DFT results

Q: What does PBE+D3(BJ) give for In(Nb) in NbWS₂Se₂ (P3m1) (1/4 substitution)?
A: The substitution energy is 3.80 eV.

Q: What does DFT-PBEsol give for Re₂N(101̄0) surface (P6₃/mmc) (film thickness 7.4 Å)?
A: The work function is 5.37 eV.

Task: estimate the DFT (LDA) result for YScInN₃(010) surface (Imm2) (film thickness 7.0 Å).
Answer: electron affinity 2.89 eV

Task: estimate the DFT-HSE06 result for an isolated sheet of GeSSe (P3m1) (1-layer).
Answer: calculated band gap 0.75 eV

Task: estimate the DFT-PBEsol result for neutral S(W) in a sheet of MoWS₄ (36 atoms per supercell).
Answer: ionization potential 5.45 eV

Task: estimate the PET-OMat-S (machine-learned potential) result for I(Se) in Cd₂SeTe (R3m) (1/7 substitution).
Answer: substitution energy 0.33 eV

Q: What does DFT-r2SCAN give for neutral V(Zr) in HZO (HfZrO₄) (P4̄m2) (48-atom simulation cell, with respect to the elemental phases)?
A: The formation energy is 16.91 eV.

Q: What does PW91 give for NaCl-type indium monotelluride(001) surface (film thickness 9.4 Å) (remark: doubtful: it includes the strain energy of another functional's geometry)?
A: The surface energy is 0.19 J/m².

Task: estimate the DFT-PBE result for Co₂CuAu₃In₆ (P2/m).
Answer: formation energy -0.02 eV per atom

Q: What does DFT-PBEsol give for Y₂Sc₂AlInN₆ (P2/m)?
A: The mean electron effective mass is 0.36 electron masses.

Q: What does RPBE give for L12 Ni₃In(111) surface (film thickness 6.5 Å)?
A: The net magnetic moment is 0.28 μB per atom.

Task: estimate the DFT (LDA) result for Ge₄STe₂Se (Pm) (remark: doubtful).
Answer: mean electron effective mass 0.21 electron masses

Task: estimate the rev-vdW-DF2 result for NiRhAs₂Se₆ (C2) (remark: doubtful: the cell and its end members may not have kept one structure).
Answer: energy of mixing from NiAsSe3 and RhAsSe3 in the C2/m structure 12.96 meV/atom

Task: estimate the PET-OMat-S (machine-learned potential) result for Ti₃Pt₃Ge₂Si (P3m1).
Answer: shear modulus (Hill average) 59.51 GPa, Young's modulus (Hill average) 158.7 GPa, elastic constant C11 251.2 GPa, elastic constant C12 120.1 GPa, elastic constant C13 105.9 GPa and elastic constant C33 264.5 GPa

Task: estimate the DFT-PBEsol result for face-centered cubic thorium(110) surface (film thickness 7.0 Å) (remark: doubtful).
Answer: density of states within about 0.2 eV of the Fermi level 1.509 states/eV per atom

Q: What does DFT (LDA) give for Ge substituting for Si in Co2FeSi (Fm-3m) (25% Ge)?
A: The net spin moment of the cell is 22.43 μB and the largest spin moment on one atom is 2.978 μB.